Simulation summary

- thermal atomic layer deposition of ruthenium on Ru(0001) from sequential pulses of ruthenocene, O2 and CH3OH, doses: 10 Pa for 2 s then 100 Pa for 10 s then 100 Pa for 10 s, with 5 s purges: a mean-field microkinetic model on optB88-vdW//rev-vdW-DF2 (worse than guessing on published processes) (remark: this model missed its lab check; the model has no sink for the precursor's carbon, so any that stays limits growth) bottom of the ALD process temperature window, scan of 50–400 °C 250 °C
- Mo thermal ALD process MoOF4/NH3/H2 on Mo(110), doses: 10 Pa for 2 s then 100 Pa for 10 s then 100 Pa for 10 s, with 5 s purges: a mean-field microkinetic model on RPBE//rev-vdW-DF2 (worse than guessing on published processes) (remark: this model missed its lab check; saturation is unsure, as dense layers rebuild the surface) bottom of the ALD process temperature window, scan of 50–400 °C 250 °C, upper temperature limit of the ALD window (scanned from 50 to 400 °C) 350 °C
- thermal ALD of Rh on Rh(111) from [RhCl(CO)2]2, then chd, doses: 10 Pa for 2 s then 100 Pa for 10 s, with 5 s purges, chd: 1,3-cyclohexadiene: a mean-field microkinetic model on optB88-vdW//rev-vdW-DF2 (worse than guessing on published processes) (remark: this model missed its lab check; the model has no sink for the precursor's carbon, so any that stays limits growth) bottom of the ALD process temperature window, scan of 50–400 °C 100 °C
- three-step thermal ALD of Ir on the Ir(111) surface (Ir(acac)(CO)2 → O2 → CH3OH), doses: 10 Pa for 2 s then 100 Pa for 10 s then 100 Pa for 10 s, with 5 s purges, acac: acetylacetonate: a mean-field microkinetic model on optB88-vdW//rev-vdW-DF2 (worse than guessing on published processes) (remark: this model missed its lab check; the model has no sink for the precursor's carbon, so any that stays limits growth) bottom of the ALD process temperature window, scan of 50–400 °C 250 °C